Simulation summary

orthorhombic RhCa3Ba (space group No. 44) was studied in r²SCAN, where its E_f equals -0.22 eV atom⁻¹. Li2TiSe3 (space group C2/m) was studied in r²SCAN, where its ΔE(VB1–VB2) equals 0.00 eV.